compound; space group; theory; ΔEf [eV per atom]
Nb₉Se; P4/m; r2SCAN+rVV10; -0.11